DFT results

At the HSE06 level, Ti on Hf's site next to interstitial N in monoclinic HfO2 in P21/c (net spin 0 μB at charge +3 and 1 μB at charge +2, in a metastable form at charge +3) (remark: from an extrapolated curve; such barriers missed their lab check, and real ones can be far lower) shows a classical capture barrier from the configuration-coordinate curves (electron capture at charge +3) of 1.78 eV.